Calculated properties

[r2SCAN+rVV10] anatase TiO2 with 1 La for Ti and 1 interstitial H in 16 formula units, lowest arrangement found, stress-free, space group Pm (remark: not checked against measurements): CN_eff(La) = 5.9, maximum displacement of lanthanum atoms from their ideal sites = 0.06 Å, maximum displacement of oxygen atoms from their ideal sites = 0.76 Å, mean hydrogen–ligand distance = 0.971 Å, shortest H–X bond (X = any bonded atom) = 0.971 Å, CN_eff(H) = 1
[ωB97M-V//ωB97X-D3(BJ)] the gas-phase dissociation ZnCl(OSiH3)⁺ → ZnCl + SiH3O⁺ (rearranged) (remark: not checked against measurements): ΔE_diss(0 K) = 0.15 eV
[transition-state theory on rev-vdW-DF2//r2SCAN+rVV10] clean Si0.75Ge0.25(001)-2×1, strained to the lattice of Si (−1.0%), reaction AsH3(g) → AsH2* + H* (dissociative adsorption) at the two atoms of one dimer (bare Si and bare Si), 2.36 nm² cell (remark: r2SCAN+rVV10 missed its lab check on barriers; one random arrangement of the alloy): lg(k/s⁻¹), adsorbed state → TS, at 800 °C = 10.0, lg(k/s⁻¹), adsorbed state → TS, at 1000 °C = 10.4
[harmonic transition-state theory on rev-vdW-DF2] bond scission of adsorbed CH₃NH that gives CH₃* and NH* on the Al-terminated (100) surface of RuAl (remark: this method missed its lab check on barriers): decadic logarithm of the forward rate coefficient in s⁻¹ at 200 °C = -8.6, decadic logarithm of the forward rate coefficient in s⁻¹ at 300 °C = -4.6, decadic logarithm of the forward rate coefficient in s⁻¹ at 400 °C = -1.8, log10 of the reverse rate coefficient in s⁻¹ per surface site at 300 °C, for unit coverages of the reacting species = -6.5
[HISS] near-interface V_O, a-Al₂O₃ on bixbyite In₂O₃(001), 0.1 Å into the bixbyite In2O3 from interface 2, total charge +1, reaction: H in the O vacancy → the vacancy + H on a nearby anion (remark: one path at one site in one model; may include a change elsewhere in the stack; not checked against measurements): energy barrier from the initial state to the transition state = 1.67 eV, E_TS − E_FS = 2.13 eV, reaction energy ΔE_r (E_FS − E_IS) = -0.46 eV
[binary-encounter-Bethe (BEB) theory on Hartree-Fock orbitals with an ωB97M-V threshold] gaseous CaI2, name: calcium diiodide (remark: not checked against measurements): electron-impact ionization rate constant (Maxwellian EEDF, T_e = 2 eV) = 1.2e-15 m³/s, electron-impact ionization rate constant (Maxwellian EEDF, T_e = 3 eV) = 7.8e-15 m³/s, electron-impact ionization rate constant (Maxwellian EEDF, T_e = 5 eV) = 3.9e-14 m³/s, electron-impact ionization rate constant (Maxwellian EEDF, T_e = 10 eV) = 1.5e-13 m³/s
[HSE06-D3(BJ)//r2SCAN+rVV10] amorphous SiO₂ surface bearing 4.1 OH groups per nm², reaction O-H* + Ru(PhEt)(Et-chd) → O-Ru(PhEt)(Et-chd·H)* (Ru(PhEt)(Et-chd) = (1-ethyl-1,4-cyclohexadiene)(ethylbenzene)ruthenium) at a full inhibitor layer of (dimethylamino)trimethylsilane (bound by SiMe3(NMe2) + H* → SiC3H9* + C2H7N; 2.8 per nm²), simulation cell cross-section 1.45 nm² (remark: not checked against measurements; a higher saddle may lie on the way; a spectator ligand has slipped on or left its metal; an unconfirmed saddle; one patch of a glass that a learned potential made; the slab has a lower form): E_TS − E(separated reactants) = 3.12 eV, inhibitor-induced shift in transition-state energy (inhibited minus uninhibited surface, each at its best site) = 3.93 eV
[PBEsol ΔSCF on r2SCAN+rVV10 geometries] uncovered (111) face of rhodium, Co atom (in C10H10Co2O4; bonded to 4 C, and to 3 Rh of the surface) of reacted dicobalt hexacarbonyl tert-butylacetylene (split into C10H10Co2O4 (on Rh) and 2 × CO (on Rh)), coverage 1.01 × 10¹⁴ cm⁻² (remark: not checked against measurements; other products may be lower; less sure for a transition metal in a compound): core-level Co 2p3/2 binding-energy shift (relative to Co bonded to 5 C and Co in gaseous CCTBA, after adding the adsorbate-free surface's work function) = -2.73 eV
[HISS] A-type lanthanum(III) oxide, Mn-for-La substitution, total magnetic moment 2 μB for q = +4 and 1 μB for q = +3 (remark: the spin is unsure; may be a broken-symmetry spin state; such values missed their lab check): photon energy of vertical emission on electron capture at charge +4, if radiative = 3.70 eV
[PW6B95-D3(BJ)//ωB97X-D3(BJ)] an intermediate of the gas-phase ligand exchange MoO2I2 + AlCl3 → MoO2ClI + AlCl2I, singlet, with both the old and the new bonds (remark: not checked against measurements): enthalpy change from the free reactants at 298 K = -44.9 kJ/mol
[transition-state theory on rev-vdW-DF2//r2SCAN+rVV10 (no better than guessing on published processes)] bare W(110) versus amorphous Si₃N₄ with 4.3 NH₂ and 4.3 NH per nm², initial uptake of (tert-butylimido)tris(dimethylamido)tantalum after the inhibitor (dimethylamino)trimethylsilane (100 Pa; a full layer wherever it stays), 10 Pa precursor partial pressure (remark: this method missed its lab check on sticking probabilities; first steps on ideal surfaces, not a film's selectivity; one patch of a glass that a learned potential made; the slab has a lower form; this approach missed its lab check on selectivity; uptake on W(110) is rough): log10 uptake rate on W(110) minus log10 uptake rate on Si₃N₄ at 150 °C = -16.5, log10 uptake rate on W(110) minus log10 uptake rate on Si₃N₄ at 250 °C = -13.8, log10 uptake rate on W(110) minus log10 uptake rate on Si₃N₄ at 350 °C = -12.0
[rev-vdW-DF2//r2SCAN+rVV10] amorphous HfO₂ surface bearing 6.7 OH groups per nm², reaction SiPh(OMe)3 → SiPh(OMe)2* + OMe* (SiPh(OMe)3 = trimethoxy(phenyl)silane), simulation cell cross-section 1.19 nm² (remark: r2SCAN+rVV10 missed its lab check on barriers; a lower path may exist; a proton moves first, over the path's highest saddle; includes a surface proton's move; one patch of a glass that a learned potential made; other bonds change too): energy barrier with respect to the adsorbed state = 0.04 eV
[PBEsol] layered hexagonal (held flat) Al0.67Sc0.33N with Si on 12.5% of the cation sites and compensating vacancies on 4.17% of the cation sites, stress-free, one quasi-random Al24Sc16Si6N48 cell (remark: not checked against measurements): ΔE relative to wurtzite = 86.1 meV per formula unit
[harmonic transition-state theory on r2SCAN+rVV10//rev-vdW-DF2] P-P bond scission in adsorbed P2 to give 2 P* on Ru(101̄5) (remark: the same calculation in rev-vdW-DF2 missed its lab check on barriers; the saddle has no imaginary mode on a rigid slab): decadic logarithm of the forward rate coefficient in s⁻¹ at 200 °C = 12.2, decadic logarithm of the forward rate coefficient in s⁻¹ at 300 °C = 12.3, decadic logarithm of the forward rate coefficient in s⁻¹ at 400 °C = 12.3, log10 of the reverse rate coefficient in s⁻¹ per surface site at 300 °C, for unit coverages of the reacting species = -4.4
[HSE06 ΔSCF on r2SCAN geometries] underdense amorphous InGaZnO₄ of density 5.53 g/cm³, melt-quench model no. 4, without defects (remark: such values missed their lab check; a learned potential made the glass): offset of the average oxygen 1s minus indium 3d binding-energy difference from the crystalline In₂O₃ value = 0.21 eV, average O 1s − Ga 2p core-level binding energy difference minus that of crystalline β-Ga₂O₃ = -0.28 eV, offset of the average oxygen 1s minus zinc 2p binding-energy difference from the crystalline ZnO value = -0.32 eV
[B2GP-PLYP-D3(BJ)//ωB97X-D3(BJ)] gas-phase dissociation La(SMe)3 → La(SMe)2 + SMe (remark: not checked against measurements): BDE(0 K) = 3.90 eV